## titanium tin selenide (TiSnSe2) [P-6m2]
r2SCAN results
shortest Ti–Se bond length: 2.56 angstrom
shortest Sn–Se bond length: 2.93 angstrom

## cesium thulium oxide (CsTmO2) [R-3m]
r²SCAN shifted to the HSE06 gap results
RI at 589 nm (polarization ⊥ c): 1.96
RI at 589 nm (along c): 1.91

## Ca3Ni6PdPt2 [R-3m]
r²SCAN + SOC results
MAE per unit volume: 0.98 MJ/m³
E_MAE: 0.19 meV per magnetic atom
spin magnetization: 0.19 T

## potassium molybdenum sulfide (K2Mo9S11) [R-3c]
r2SCAN results
ΔEf: -0.92 eV/atom

## C14H18Cl3NO2S [P21]
r²SCAN + SOC results
spin-splitting energy ΔE (VB): 0.00 meV
spin splitting of the conduction band: 1 meV

## CoPd4Cu intermetallic [P4/mmm]
r2SCAN results
Im ε_inter at ħω = 3 eV: 10
Im ε_inter at ħω = 5 eV: 5.4

## Mn2O(BO3) [P21/c]
r²SCAN+U shifted to the HSE06 gap results
real part of the refractive index for E ∥ a at 589 nm: 1.98
refractive index for 589 nm light polarised parallel to the b-axis: 2.14
index of refraction at 589 nm for light polarized perpendicular to the ab-plane: 2.55

## rubidium neptunium tungsten oxide (Rb2NpW3O12) [R-3m]
r²SCAN shifted to the HSE06 gap results
RI at 589 nm (polarization ⊥ c): 2.22
RI at 589 nm (along c): 2.46